DFT results

gaseous WCl5(NCMe) (name: (acetonitrile)pentachlorotungsten) was studied in binary-encounter-Bethe (BEB) theory on Hartree-Fock orbitals with an ωB97M-V threshold (remark: not checked against measurements; its ionization threshold is unsure; Hartree-Fock's electronic state may differ from DFT's), where its maximum total electron ionization cross section σ_max equals 25.3 Å² and its electron energy at the peak of the ionisation cross section equals 73 eV.

gaseous ReOF3 (name: trifluorooxorhenium) was studied in binary-encounter-Bethe (BEB) theory on Hartree-Fock orbitals with an ωB97M-V threshold (remark: not checked against measurements; Hartree-Fock's electronic state may differ from DFT's), where its maximum total electron ionization cross section σ_max equals 7.62 Å² and its electron energy at the peak of the ionisation cross section equals 116 eV.

gaseous TaF5(CO) (name: carbonylpentafluorotantalum) was studied in binary-encounter-Bethe (BEB) theory on Hartree-Fock orbitals with an ωB97M-V threshold (remark: not checked against measurements; its ionization threshold is unsure; Hartree-Fock's electronic state may differ from DFT's), where its maximum total electron ionization cross section σ_max equals 10.1 Å² and its electron energy at the peak of the ionisation cross section equals 122 eV.

Within binary-encounter-Bethe (BEB) theory on Hartree-Fock orbitals with an ωB97M-V threshold, gaseous Cu(NH2)(acac) (name: (acetylacetonato)(amido)copper) (remark: not checked against measurements; its ionization threshold is unsure; Hartree-Fock's electronic state may differ from DFT's) is found to have a maximum total electron ionization cross section σ_max of 18.6 Å² and an electron energy at the peak of the ionisation cross section of 87 eV.

gaseous PHEt (name: ethylhydridophosphorus) was studied in binary-encounter-Bethe (BEB) theory on Hartree-Fock orbitals with an ωB97M-V threshold (remark: not checked against measurements), where its maximum total electron ionization cross section σ_max equals 9.64 Å² and its electron energy at the peak of the ionisation cross section equals 66 eV.

gaseous GeMe2Cl (name: chlorodimethylgermanium) was studied in binary-encounter-Bethe (BEB) theory on Hartree-Fock orbitals with an ωB97M-V threshold (remark: not checked against measurements), where its maximum total electron ionization cross section σ_max equals 12.5 Å² and its electron energy at the peak of the ionisation cross section equals 68 eV.

gaseous (SiH3)2O (name: disiloxane) was studied in binary-encounter-Bethe (BEB) theory on Hartree-Fock orbitals with an ωB97M-V threshold (remark: not checked against measurements), where its maximum total electron ionization cross section σ_max equals 9.23 Å² and its electron energy at the peak of the ionisation cross section equals 70 eV.

gaseous Sn(NEtMe)4 (name: tetrakis(ethylmethylamido)tin) was studied in binary-encounter-Bethe (BEB) theory on Hartree-Fock orbitals with an ωB97M-V threshold (remark: not checked against measurements), where its maximum total electron ionization cross section σ_max equals 44.3 Å² and its electron energy at the peak of the ionisation cross section equals 76 eV.

gaseous GeH2(NCMe) (name: (acetonitrile)dihydridogermanium) was studied in binary-encounter-Bethe (BEB) theory on Hartree-Fock orbitals with an ωB97M-V threshold (remark: not checked against measurements), where its maximum total electron ionization cross section σ_max equals 11.0 Å² and its electron energy at the peak of the ionisation cross section equals 63 eV.

Within binary-encounter-Bethe (BEB) theory on Hartree-Fock orbitals with an ωB97M-V threshold, gaseous RuF3 (name: ruthenium trifluoride) (remark: not checked against measurements; Hartree-Fock's electronic state may differ from DFT's) is found to have a maximum total electron ionization cross section σ_max of 6.84 Å² and an electron energy at the peak of the ionisation cross section of 117 eV.

gaseous Ge(NH2)4 (name: tetraaminogermane) was studied in binary-encounter-Bethe (BEB) theory on Hartree-Fock orbitals with an ωB97M-V threshold (remark: not checked against measurements), where its maximum total electron ionization cross section σ_max equals 13.4 Å² and its electron energy at the peak of the ionisation cross section equals 77 eV.

Within binary-encounter-Bethe (BEB) theory on Hartree-Fock orbitals with an ωB97M-V threshold, gaseous LaMe2(OH) (name: hydroxodimethyllanthanum) (remark: not checked against measurements; Hartree-Fock's electronic state may differ from DFT's) is found to have a maximum total electron ionization cross section σ_max of 14.4 Å² and an electron energy at the peak of the ionisation cross section of 70 eV.

Within binary-encounter-Bethe (BEB) theory on Hartree-Fock orbitals with an ωB97M-V threshold, gaseous B(OH)2 (name: dihydroxoboron) (remark: not checked against measurements) is found to have a maximum total electron ionization cross section σ_max of 5.18 Å² and an electron energy at the peak of the ionisation cross section of 90 eV.

Within binary-encounter-Bethe (BEB) theory on Hartree-Fock orbitals with an ωB97M-V threshold, gaseous Me2O (name: dimethyl ether) is found to have a maximum total electron ionization cross section σ_max of 7.26 Å².

Within binary-encounter-Bethe (BEB) theory on Hartree-Fock orbitals with an ωB97M-V threshold, gaseous acac (name: the neutral radical of the acetylacetonato ligand) is found to have a maximum total electron ionization cross section σ_max of 12.9 Å².

gaseous Zr(vinyl)4 (name: tetravinylzirconium) was studied in binary-encounter-Bethe (BEB) theory on Hartree-Fock orbitals with an ωB97M-V threshold (remark: not checked against measurements; Hartree-Fock's electronic state may differ from DFT's), where its maximum total electron ionization cross section σ_max equals 24.5 Å² and its electron energy at the peak of the ionisation cross section equals 70 eV.

gaseous Al(O2CH) (name: (formato)aluminium) was studied in binary-encounter-Bethe (BEB) theory on Hartree-Fock orbitals with an ωB97M-V threshold (remark: not checked against measurements), where its maximum total electron ionization cross section σ_max equals 7.31 Å² and its electron energy at the peak of the ionisation cross section equals 76 eV.

Within binary-encounter-Bethe (BEB) theory on Hartree-Fock orbitals with an ωB97M-V threshold, gaseous InMe2(NMe2) (name: (dimethylamido)dimethylindium) (remark: not checked against measurements) is found to have a maximum total electron ionization cross section σ_max of 18.3 Å² and an electron energy at the peak of the ionisation cross section of 74 eV.

gaseous ZnEt2(NCMe) (name: (acetonitrile)diethylzinc) was studied in binary-encounter-Bethe (BEB) theory on Hartree-Fock orbitals with an ωB97M-V threshold (remark: not checked against measurements), where its maximum total electron ionization cross section σ_max equals 20.7 Å² and its electron energy at the peak of the ionisation cross section equals 76 eV.

Within binary-encounter-Bethe (BEB) theory on Hartree-Fock orbitals with an ωB97M-V threshold, gaseous MoO2Cl(OEt) (name: chloro(ethoxo)dioxomolybdenum) (remark: not checked against measurements; Hartree-Fock's electronic state may differ from DFT's) is found to have a maximum total electron ionization cross section σ_max of 14.9 Å² and an electron energy at the peak of the ionisation cross section of 89 eV.

gaseous InH2Br (name: bromodihydridoindium) was studied in binary-encounter-Bethe (BEB) theory on Hartree-Fock orbitals with an ωB97M-V threshold (remark: not checked against measurements), where its maximum total electron ionization cross section σ_max equals 8.92 Å² and its electron energy at the peak of the ionisation cross section equals 65 eV.

gaseous V(NH2) (name: amidovanadium) was studied in binary-encounter-Bethe (BEB) theory on Hartree-Fock orbitals with an ωB97M-V threshold (remark: not checked against measurements; Hartree-Fock's electronic state may differ from DFT's), where its maximum total electron ionization cross section σ_max equals 7.05 Å² and its electron energy at the peak of the ionisation cross section equals 66 eV.

Within binary-encounter-Bethe (BEB) theory on Hartree-Fock orbitals with an ωB97M-V threshold, gaseous ZrH2Cl2 (name: dichlorodihydridozirconium) (remark: not checked against measurements; Hartree-Fock's electronic state may differ from DFT's) is found to have a maximum total electron ionization cross section σ_max of 10.9 Å² and an electron energy at the peak of the ionisation cross section of 70 eV.

Within binary-encounter-Bethe (BEB) theory on Hartree-Fock orbitals with an ωB97M-V threshold, gaseous SiF3(NEt2) (name: (diethylamino)trifluorosilane) (remark: not checked against measurements) is found to have a maximum total electron ionization cross section σ_max of 16.6 Å² and an electron energy at the peak of the ionisation cross section of 90 eV.

gaseous TaCl5(PH3) (name: pentachloro(phosphine)tantalum) was studied in binary-encounter-Bethe (BEB) theory on Hartree-Fock orbitals with an ωB97M-V threshold (remark: not checked against measurements; Hartree-Fock's electronic state may differ from DFT's), where its maximum total electron ionization cross section σ_max equals 22.9 Å² and its electron energy at the peak of the ionisation cross section equals 71 eV.

gaseous NiH(dmap) (name: (1-dimethylamino-2-propoxo)hydridonickel) was studied in binary-encounter-Bethe (BEB) theory on Hartree-Fock orbitals with an ωB97M-V threshold (remark: not checked against measurements; its ionization threshold is unsure; Hartree-Fock's electronic state may differ from DFT's), where its maximum total electron ionization cross section σ_max equals 18.5 Å² and its electron energy at the peak of the ionisation cross section equals 86 eV.

Within binary-encounter-Bethe (BEB) theory on Hartree-Fock orbitals with an ωB97M-V threshold, gaseous (SiMe2O)3 (name: hexamethylcyclotrisiloxane) is found to have a maximum total electron ionization cross section σ_max of 28.4 Å².

Within binary-encounter-Bethe (BEB) theory on Hartree-Fock orbitals with an ωB97M-V threshold, gaseous InBr3(NHMe2) (name: tribromo(dimethylamine)indium) (remark: not checked against measurements) is found to have a maximum total electron ionization cross section σ_max of 23.0 Å² and an electron energy at the peak of the ionisation cross section of 68 eV.

gaseous Rh(PMe3) (name: (trimethylphosphine)rhodium) was studied in binary-encounter-Bethe (BEB) theory on Hartree-Fock orbitals with an ωB97M-V threshold (remark: not checked against measurements; Hartree-Fock's electronic state may differ from DFT's), where its maximum total electron ionization cross section σ_max equals 17.9 Å² and its electron energy at the peak of the ionisation cross section equals 71 eV.

Within binary-encounter-Bethe (BEB) theory on Hartree-Fock orbitals with an ωB97M-V threshold, gaseous TaO(OMe)2 (name: dimethoxooxotantalum) (remark: not checked against measurements; Hartree-Fock's electronic state may differ from DFT's) is found to have a maximum total electron ionization cross section σ_max of 13.8 Å² and an electron energy at the peak of the ionisation cross section of 86 eV.

gaseous TiF(NH2) (name: amidofluorotitanium) was studied in binary-encounter-Bethe (BEB) theory on Hartree-Fock orbitals with an ωB97M-V threshold (remark: not checked against measurements; Hartree-Fock's electronic state may differ from DFT's), where its maximum total electron ionization cross section σ_max equals 7.14 Å² and its electron energy at the peak of the ionisation cross section equals 87 eV.

Within binary-encounter-Bethe (BEB) theory on Hartree-Fock orbitals with an ωB97M-V threshold, gaseous SiH2(OMe) (name: dihydrido(methoxo)silicon) (remark: not checked against measurements) is found to have a maximum total electron ionization cross section σ_max of 8.08 Å² and an electron energy at the peak of the ionisation cross section of 74 eV.